formula	space group	case	theory	volume per atom [A^3/atom]
TiTe3	P4/mmm	+2% (110) biaxial strain	SevenNet-l3i5 (machine-learned potential)	28.2
AuBiTe	C2/c	+2.4% biaxial strain in the (001) plane	PBEsol0	29.1